DFT results

## non-crystalline Ga-Zn oxide of metal composition Ga:Zn = 1:1, Zn atom (neighbours O at 1.91, 2.07, 2.21 and 2.24 Å; H at 1.68 Å; nearest metal Zn at 2.64 Å; 1.68 Å from the defect) at interstitial H (charge -1; as H on metal; nearest metals Zn at 1.7 Å, Zn at 1.7 Å, Ga at 2.6 Å, Ga at 3.0 Å and Zn at 3.4 Å)
LAK ΔSCF on r²SCAN geometries results
remark: not checked against measurements; a learned potential made the glass; the structure isn't a minimum in HSE06; usually not the lowest form at this charge; without the cell's charged background, about 0.2 eV higher per unit of positive charge
EB(Zn 2p) − ⟨EB(Zn 2p, defect-free film)⟩: 0.21 eV